{"compound": "orthorhombic V₅NiRu₆", "space_group": "No. 71", "method": "DFT-r2SCAN", "d ln M/d ln V": 7.79, "incompressibility K [GPa]": 253}
{"compound": "C4H10O6Zn", "space_group": "C2/c", "method": "DFT-HSE06", "calculated Eg [eV]": 7.00}
{"compound": "rhombohedral LiZnAsO₄", "space_group": "No. 146", "method": "DFT-HSE06", "calculated Eg^dir [eV]": 5.19, "calculated band gap in the presence of spin-orbit coupling [eV]": 5.18}
{"compound": "tetragonal Ni₂AgIn₂", "space_group": "No. 127", "method": "DFT-r2SCAN", "NN Ni–In separation [angstrom]": 2.59, "NN Ni–Ag separation [angstrom]": 2.82}